NiIrCu6 in P4/mmm, +1% biaxial strain in the (001) plane
functional: DFT (PBEsol)
density of states within about 0.2 eV of the Fermi level: 0.710 states/eV per atom
energy relative to the unstrained cell: 0.306 meV/atom
mean in-plane stress, positive in tension: 0.628 GPa

intermetallic PtCoAl in No. 12
functional: MACE-MPA-0 (machine-learned potential)
formation energy: -0.6 eV per atom